{"formula": "gas-phase reaction GaBr3(AsH3) → GaBr3 + AsH3", "xc": "PBE0-D3(BJ)", "d(Ga-As) to the leaving ligand in the reactant [Å]": 2.591, "total Wiberg-Mayer bond index to the leaving ligand": 0.53, "inverse compliance constant of the breaking bond [N/m]": 53, "total Bader charge of the departing ligand in the reactant complex [e]": 0.20, "electronic dissociation energy with fragments kept at their geometries in the reactant [kJ/mol]": 89}